1. trigonal Ag2 Cu3 In1 [P3m1], nickel at the silver position (site 3 of 4), 1 out of 16: DFT-r2SCAN (remark: doubtful) substitution energy 0.53 eV
2. cinnabar (mercuric sulfide) [P3_221], molybdenum at the mercury position, 1 out of 12: r2SCAN+rVV10 (remark: doubtful) substitution energy 0.89 eV
3. V4SiSb2 [C2/c], Ge substituting for Si, 1 in 4: DFT-r2SCAN substitution energy 1.10 eV
4. tetragonal Mg7 Ni1 O8 [P4/mmm], copper at the magnesium position (site 3 of 4), 1 out of 28: r2SCAN+rVV10 (remark: doubtful) substitution energy 4.87 eV